Compound  Theory  Remark  Result
amorphous Al50Mg23Hf22Nb5 oxide  r²SCAN with HSE06's shift  a learned potential made the glass  calculated Tauc-plot optical bandgap 4.92 eV; index of refraction at 633 nm 1.819
amorphous Al66Si17Ti17 oxide  r2SCAN  a learned potential made the glass  static relative permittivity 9.34
amorphous silicon boron oxynitride (B/(Si+B) = 0.3, N/(N+O) = 0.22)  r2SCAN  a learned potential made the glass  static relative permittivity 4.44
amorphous Sn40Zn37Mg23 oxide  r2SCAN  a learned potential made the glass  static relative permittivity 15.2
amorphous In₀.₇Mg₀.₂Sn₀.₁O₁.₄₅  r²SCAN with HSE06's shift  a learned potential made the glass  index of refraction at 633 nm 2.055
amorphous boron-carbon-hydrogen (11 at.% B, 40 at.% C and 49 at.% H, mass density 1.324 g cm⁻³)  r²SCAN+rVV10  a learned potential made the glass  elastic modulus (E) 37.5 GPa; average number of nearest neighbors per atom 3.50; average bond length d_avg 1.529 Å; per-atom formation energy 0.0381 eV/atom; pressure (p) 0.70 GPa
amorphous Ge₀.₄₄Si₀.₂₃Te₀.₂Se₀.₁₃  r²SCAN+rVV10  a learned potential made the glass  mass density ρ_m 4.673 g/cm3; elastic modulus (E) 51.6 GPa; average number of nearest neighbors per atom 3.36; average bond length d_avg 2.489 Å; per-atom formation energy 0.0567 eV/atom
amorphous Ga₀.₁₂Ge₀.₄₆As₀.₁₁Se₀.₃₁  r²SCAN+rVV10  a learned potential made the glass  mass density ρ_m 5.023 g/cm3; elastic modulus (E) 50.5 GPa; average number of nearest neighbors per atom 3.43; average bond length d_avg 2.480 Å; per-atom formation energy -0.110 eV/atom
amorphous Ta52Ba19Ti17W12 oxide  r2SCAN  a learned potential made the glass  static relative permittivity 16.5
amorphous silicon scandium oxynitride (Sc/(Si+Sc) = 0.14, N/(N+O) = 0.12)  r2SCAN  a learned potential made the glass  ΔE_form -2.723 eV/atom
amorphous Ge₀.₂₅Sb₀.₀₇Se₀.₆₈  r2SCAN  a learned potential made the glass  static relative permittivity 10.0
amorphous Sb₀.₁Te₀.₂₂Se₀.₆₈  r²SCAN+rVV10  a learned potential made the glass  mass density ρ_m 4.869 g/cm3; elastic modulus (E) 15.5 GPa; per-atom formation energy 0.0393 eV/atom
amorphous Sn₀.₁₅Ga₀.₁₁Te₀.₇₄  r²SCAN with HSE06's shift  a learned potential made the glass  index of refraction at 1550 nm 4.582
amorphous Hf₀.₈₂Sr₀.₁₈O₁.₈₂  r2SCAN  a learned potential made the glass  static relative permittivity 18.7
amorphous Ge₀.₁₃Te₀.₅₃Se₀.₃₄  r²SCAN+rVV10  a learned potential made the glass  mass density ρ_m 5.086 g/cm3; elastic modulus (E) 17.3 GPa; average number of nearest neighbors per atom 2.34; average bond length d_avg 2.595 Å; per-atom formation energy -0.000457 eV/atom
amorphous Ta54Ti36Bi10 oxide  r2SCAN  a learned potential made the glass  static relative permittivity 25.8
amorphous Hf₀.₃₅Zr₀.₂₉Al₀.₂Si₀.₁₆O₁.₉  r2SCAN  a learned potential made the glass  static relative permittivity 15.3
amorphous Sb40Ge27Se33  r²SCAN+rVV10  a learned potential made the glass  mass density ρ_m 5.413 g/cm3; elastic modulus (E) 31.6 GPa; average number of nearest neighbors per atom 3.02; average bond length d_avg 2.643 Å; per-atom formation energy -0.0221 eV/atom
amorphous Zn₀.₇₅Si₀.₁₇Sn₀.₀₈O₁.₂₅  r2SCAN  a learned potential made the glass  static relative permittivity 11.0
amorphous Si89C11 at 2.395 g/cm³  r²SCAN+rVV10  a learned potential made the glass  elastic modulus (E) 129 GPa; average bond length d_avg 2.272 Å; per-atom formation energy 0.279 eV/atom; pressure (p) -1.5 GPa
amorphous Ga₀.₃In₀.₂₉Sn₀.₂₉Zn₀.₁₂O₁.₅₉  r²SCAN with HSE06's shift  a learned potential made the glass  index of refraction at 633 nm 2.051
amorphous Ge₀.₃₃Te₀.₆₇  a learned potential  -  ρ_mass 5.317 g/cm3; number density of atoms 29.25 atoms/nm³; average number of nearest neighbors per atom 2.789
amorphous Ge32Te35S33  r²SCAN with HSE06's shift  a learned potential made the glass  index of refraction at 1550 nm 3.317
amorphous hafnium aluminum oxynitride (Al/(Hf+Al) = 0.16, N/(N+O) = 0.35)  r2SCAN  a learned potential made the glass  static relative permittivity 21.5